Calculated properties

When Pt in an interstitial position (Pt_i) in 4H-carborundum (4H polytype, charge -1, spin 1/2, about C1 symmetry, nucleus: Pt with 3 C at 2.01 to 2.30 Å and 5 Si at 2.13 to 2.60 Å, part of the defect, 2.13 Å from the atom with the most spin) is calculated with DD-PBE0 on HSE06 geometries, the Voronoi spin population of the atom is 0.003 electrons. We ran DD-PBE0 on HSE06 geometries on the Sr–C complex (Sr_Hf–C_O) in baddeleyite-type hafnium dioxide (charge -1, spin 1/2, on the O site with 3 Hf at a mean 2.08 Å, about C1 symmetry, nucleus: Hf with 7 O at 2.05 to 2.21 Å, 3.04 Å from the atom with the most spin) and found that its Voronoi spin population of the atom is 0.009 electrons. When Y on Zr's site next to interstitial H in HfZrO4 [Pc] (polar orthorhombic phase, Hf and Zr in alternate (001) planes, charge +1, spin 1/2, about C1 symmetry, nucleus: Hf with 7 O at 2.05 to 2.22 Å, 2.15 Å from the atom with the most spin) is calculated with PBEsol on HSE06 geometries (remark: a lower, rearranged state exists), the Voronoi spin population of the atom is -0.012 electrons.